Relaxed structures from a DFT study of Ge on Mg's site in MgZn7Se8 (F-43m)

They can include metastable forms and reference structures, such as a clean host or a free molecule. Learned potentials proposed many of the starting structures, and made any amorphous part.

A periodic cell (GeMg3Se32Zn28, charge +1, net moment 1 μB), relaxed in DD-RSH-CAM:
64
Lattice="0 11.4043 0 -11.4043 0 0 0 0 11.4043" pbc="T T T"
Zn -2.876 2.873 0.037
Zn -8.528 8.525 0.037
Se -4.285 1.425 1.423
Se -7.152 4.248 1.442
Se -1.425 4.285 1.424
Se -9.976 7.116 1.423
Se -4.241 7.161 1.445
Se -7.117 9.976 1.424
Se -1.439 9.962 1.438
Se -9.947 1.454 1.465
Zn -2.868 0.04 2.867
Zn -5.704 2.857 2.855
Zn -0.04 2.872 2.874
Zn -8.544 5.696 2.854
Zn -2.856 5.703 2.855
Zn -11.361 8.534 2.867
Zn -5.699 8.545 2.855
Zn -8.529 11.363 2.874
Se -7.156 1.452 4.243
Se -9.95 4.244 4.242
Se -1.446 7.16 4.24
Se -4.241 9.955 4.24
Se -1.424 1.425 4.284
Se -4.275 4.278 4.274
Se -7.123 7.126 4.273
Se -9.976 9.977 4.284
Mg -5.696 0.006 5.694
Zn -8.547 2.855 5.701
Zn -2.856 2.857 5.704
Mg -11.395 5.705 5.694
Zn -5.702 5.7 5.702
Zn -8.544 8.546 5.704
Zn -2.856 8.545 5.698
Zn -11.403 11.403 5.704
Se -9.975 1.426 7.119
Se -7.126 4.276 7.124
Se -4.274 7.127 7.123
Se -1.425 9.975 7.116
Se -4.244 1.452 7.155
Se -1.443 4.248 7.152
Se -9.949 7.156 7.154
Se -7.152 9.958 7.151
Zn -8.534 0.029 8.534
Zn -11.37 2.866 8.534
Zn -5.702 2.854 8.546
Zn -8.547 5.7 8.546
Zn -2.856 5.696 8.543
Zn -5.704 8.546 8.543
Zn -0.038 8.524 8.527
Zn -2.875 11.362 8.527
Se -1.466 1.454 9.946
Se -4.244 4.245 9.948
Se -7.155 7.157 9.949
Se -9.946 9.933 9.945
Se -7.12 1.426 9.974
Se -9.975 4.282 9.974
Se -1.424 7.116 9.975
Se -4.285 9.977 9.975
Ge -11.392 0.008 11.39
Zn -8.535 2.866 11.37
Mg -5.695 5.705 11.395
Zn 0.001 5.697 11.402
Zn -2.866 8.534 11.36
Zn -5.705 11.403 11.402

A periodic cell (GeMg3Se32Zn28), relaxed in DD-RSH-CAM:
64
Lattice="0 11.4043 0 -11.4043 0 0 0 0 11.4043" pbc="T T T"
Zn -5.715 0.002 0.001
Zn -8.544 2.861 0.044
Zn -2.917 2.902 0.012
Mg -5.67 5.736 0.009
Zn 0 5.692 0
Zn -8.505 8.49 0.013
Se -4.288 1.434 1.425
Se -7.118 4.287 1.448
Se -1.429 4.272 1.429
Se -9.973 7.118 1.425
Se -4.21 7.194 1.433
Se -7.133 9.976 1.429
Se -1.366 10.04 1.366
Se -9.873 1.532 1.623
Zn -2.813 0.03 2.813
Zn -2.84 5.725 2.839
Zn -11.376 8.593 2.813
Zn -5.68 8.566 2.839
Zn -5.705 2.865 2.862
Zn -0.012 2.902 2.917
Zn -8.541 5.702 2.861
Zn -8.504 11.392 2.918
Se -1.434 7.194 4.211
Se -4.212 9.973 4.211
Se -1.425 1.434 4.287
Se -7.122 1.471 4.29
Se -9.934 4.283 4.29
Se -4.263 4.295 4.263
Se -7.11 7.142 4.263
Se -9.973 9.981 4.288
Zn -0.001 0.002 5.714
Zn -8.562 2.844 5.729
Zn -2.862 2.865 5.705
Zn -5.698 5.707 5.698
Mg -0.009 5.736 5.67
Zn -8.541 8.543 5.705
Zn -2.84 8.566 5.68
Mg -5.671 11.396 5.67
Se -4.291 1.471 7.122
Se -7.125 4.28 7.125
Se -1.448 4.287 7.118
Se -9.935 7.116 7.123
Se -4.263 7.142 7.11
Se -7.12 9.958 7.12
Se -1.429 9.976 7.133
Se -9.988 1.419 7.157
Zn -0.045 2.861 8.544
Zn -2.862 5.701 8.541
Zn -5.705 8.543 8.541
Zn -0.013 8.489 8.504
Zn -8.545 11.363 8.544
Zn -2.918 11.392 8.504
Zn -5.729 2.844 8.562
Zn -8.562 5.676 8.562
Se -1.624 1.531 9.873
Se -4.29 4.283 9.935
Se -7.124 7.116 9.935
Se -9.874 9.785 9.874
Se -7.158 1.419 9.988
Se -9.988 4.247 9.987
Se -1.425 7.118 9.973
Se -4.288 9.981 9.973
Ge -11.269 0.138 11.269
Zn -2.813 8.594 11.376
